crystal  case  theory  remark  result
clean (110) facet of RuO2  ordered monolayer of C6H6O (R-OH → RO* + H*, R = phenyl, H* on a surface anion), 5.1 molecules per nm², 2 per cell  BEEF-vdW on rev-vdW-DF2 geometries  this kind of calculation missed its lab check; r2SCAN+rVV10's magnetism here may be an artefact; such changes were mostly too negative; without spin, though the layer may be magnetic  work function difference (coated minus uncoated) -2.01 eV
amorphous Si3N4 with 4.3 NH2 and 4.3 NH per nm²  etch step (*N)3SiF + HF(g) → (*N)2SiF2 + *NH (HF breaking the Si-N back bond, with a neighbouring group of the surface as the proton's relay), at the Si that starts bonded to F at 1.61, N at 1.74, N at 1.74 and N at 1.75 Å, whose 1.74 Å bond breaks, 1.16 nm² cell  r2SCAN+rVV10  one patch of a glass that a learned potential made; one site of one small amorphous model; the saddle covers only a later part of the step; the surface is metastable, as it has a lower form  ΔZPE (separated reactants → TS) 0.01 eV